First-principles data

DFT-r2SCAN predicts that A15 V3Au (remark: without LO-TO splitting) has a top zone-centre optical mode of 240 cm^-1. rVV10 gives Hf2WS3Te3 in P3m1 (remark: without LO-TO splitting) a top zone-centre optical mode of 308 cm^-1. MACE-MPA-0 (machine-learned potential) gives Ag2AsGaO4 in P-3m1 (remark: without LO-TO splitting) a top zone-centre optical mode of 592 cm^-1. PET-OMat-S (machine-learned potential) predicts that ordered Mg0.5Zn1.5Ni in P6/mmm (remark: without LO-TO splitting) has a top zone-centre optical mode of 308 cm^-1. DFT-PBEsol predicts that Ga3PSb2 in P3m1 (remark: without LO-TO splitting) has a top zone-centre optical mode of 339 cm^-1. DFT-PBEsol predicts that CoNi3Pd2 in P2/m (remark: without LO-TO splitting) has a top zone-centre optical mode of 277 cm^-1. rev-vdW-DF2 predicts that PdNiAuIn in Pmmm (remark: without LO-TO splitting) has a top zone-centre optical mode of 197 cm^-1. MACE-MPA-0 (machine-learned potential) predicts that Tl2PbI4 in C2/m (remark: without LO-TO splitting) has a top zone-centre optical mode of 91 cm^-1. DFT-HSE06 gives KMg4Sb3 in P4/mmm (at 2 GPa) (remark: without LO-TO splitting) a top zone-centre optical mode of 291 cm^-1. DFT-PBEsol gives Au4Zn in I4/mmm (remark: without LO-TO splitting) a top zone-centre optical mode of 180 cm^-1. SevenNet-l3i5 (machine-learned potential) gives LiAgCu in Imm2 (remark: without LO-TO splitting) a top zone-centre optical mode of 352 cm^-1. DFT-r2SCAN predicts that Co2Si in P-62m (on the lattice of Pd2Si) (remark: without LO-TO splitting) has a top zone-centre optical mode of 355 cm^-1.